{"compound": "B2 TiOs", "space_group": "Pm-3m", "system": "(111) surface", "method": "r2SCAN", "surface energy σ [J/m2]": 3.5}
{"compound": "Sn₂Ba₃ (103) surface", "space_group": "P4₃2₁2", "method": "r2SCAN", "surface energy σ [J/m2]": 0.5}
{"compound": "B27-TiB (102) surface", "method": "r2SCAN", "surface energy σ [J/m2]": 3.0}
{"compound": "CdMg₂TeSe₂ (110) surface", "space_group": "Cmc2₁", "method": "r2SCAN", "surface energy σ [J/m2]": 0.4}
{"compound": "TiPt2Cu", "space_group": "P4/mmm", "system": "(111) surface", "method": "r2SCAN+rVV10", "surface energy σ [J/m2]": 1.8}
{"compound": "Y3CBi", "space_group": "Cmmm", "system": "(130) surface", "method": "r2SCAN", "surface energy σ [J/m2]": 1.0}
{"compound": "Cu₄Y₄K₂Se₉ (001) surface", "space_group": "C2/m", "method": "r2SCAN", "surface energy σ [J/m2]": 0.4}
{"compound": "MoSi2-type CuHf₂ (110) surface", "space_group": "I4/mmm", "method": "r2SCAN", "surface energy σ [J/m2]": 2.1}